r2SCAN run on Al2Ag2La (I4/mmm) finished: electronic DOS in a window of about ±0.4 eV centered on the Fermi energy = 0.572 states/eV per atom
HSE06 run on NbW2MoTe8 (P3m1), Al substituting for W (site 1 of 2), 1 in 6 finished: electronic DOS in a window of about ±0.4 eV centered on the Fermi energy = 0.392 states/eV per atom
PBEsol run on V2Sc2GeSi (P4mm), substitutional Hf impurity at the Sc site (5-fold site), dopant: Hf, 25% finished: electronic DOS in a window of about ±0.4 eV centered on the Fermi energy = 0.833 states/eV per atom, total magnetic moment per cell = 0.000 μ_B, maximum spin magnetic moment on a single atom = 0.000 μ_B
r2SCAN run on Au2Pd3Cr (P2/m), substitutional Fe impurity at the Cr site, site fraction 1/4 finished: electronic DOS in a window of about ±0.4 eV centered on the Fermi energy = 0.744 states/eV per atom, spin polarisation near the Fermi level = -24.35 %, total magnetic moment per cell = 0.445 μ_B, maximum spin magnetic moment on a single atom = 3.607 μ_B
HSE06 run on VNb4C2N3 (P3m1) finished: electronic DOS in a window of about ±0.4 eV centered on the Fermi energy = 0.373 states/eV per atom
HSE06 run on NbSi (P213), neutral Si vacancy, 32-atom supercell finished: electronic DOS in a window of about ±0.4 eV centered on the Fermi energy = 0.395 states/eV per atom
HSE12 run on Al5CuTi6 (Cmmm), substitutional Hf impurity at the Ti site (next to 6 Al, 2 Cu and 4 Ti), site fraction 1/18 finished: electronic DOS in a window of about ±0.4 eV centered on the Fermi energy = 0.555 states/eV per atom
r2SCAN+rVV10 run on Cu4Ni3Co (P4mm) finished: electronic DOS in a window of about ±0.4 eV centered on the Fermi energy = 0.649 states/eV per atom, spin polarisation near the Fermi level = -53.15 %, maximum spin magnetic moment on a single atom = 2.008 μ_B
r2SCAN run on YbCu4In (F-43m), neutral Yb vacancy, 24-atom cell (remark: doubtful: the average over energy may be far from the value at the Fermi level itself, and can even change the other way) finished: electronic DOS in a window of about ±0.4 eV centered on the Fermi energy = 1.509 states/eV per atom
optB88-vdW run on AgCuZn2 (Imma) finished: electronic DOS in a window of about ±0.4 eV centered on the Fermi energy = 0.263 states/eV per atom
PBEsol run on Al4Ni3Pt (I4/mmm) finished: electronic DOS in a window of about ±0.4 eV centered on the Fermi energy = 0.425 states/eV per atom
BEEF-vdW run on Cu4Sc3Y (P4/mmm) finished: electronic DOS in a window of about ±0.4 eV centered on the Fermi energy = 0.865 states/eV per atom
PBEsol run on InNiSr (Pnma) finished: electronic DOS in a window of about ±0.4 eV centered on the Fermi energy = 0.647 states/eV per atom
AM05 run on AlRuZr4C2 (P-6m2), substitutional Ge impurity at the C site, site fraction 1/8 finished: electronic DOS in a window of about ±0.4 eV centered on the Fermi energy = 0.580 states/eV per atom
PBEsol run on Ga3Au4La (P4/mmm), neutral Au self-interstitial, 32-atom supercell finished: electronic DOS in a window of about ±0.4 eV centered on the Fermi energy = 0.405 states/eV per atom
optPBE-vdW run on AlZnAg2Sc4 (R-3m) finished: electronic DOS in a window of about ±0.4 eV centered on the Fermi energy = 0.977 states/eV per atom